Calculated properties

According to DFT (r2SCAN), Th₂Ni₂In (Cmmm) has a calculated band gap of 0.0 eV.
At the DFT (r2SCAN) level, the (101) surface of Li7Ag32InF40 (P-4) shows a surface energy of 0.5 J/m².
At the r2SCAN+rVV10 level, BeSnN₂ (P3m1) shows a formation energy of -0.3 eV per atom.
According to DFT (r2SCAN), CuVMo3S8 (R3m) has a net magnetic moment of 0.2 μB per atom.
At the DFT (r2SCAN) level, CuMg₃AlS₅ (R3m) shows a shear modulus of 41 GPa and a Young's modulus of 104 GPa.
According to hybrid DFT (HSE06), Na₇TlCl₈ (R3̄m) has a calculated band gap of 4.1 eV.
According to DFT (r2SCAN), the (001) surface of K2Nb5O8 (P4/mmm) has a surface energy of 0.5 J/m².
At the DFT (r2SCAN) level, ordered K₀.₅Li₀.₅F (Cmcm) shows a net magnetic moment of 0.0 μB per atom.